τ-boride Ti3Ni20B6: theory against experiment

Lattice constant a
- calculated, PBE: 10.51 Å
- experiment: 10.577 Å (Cr23C6 type (tau))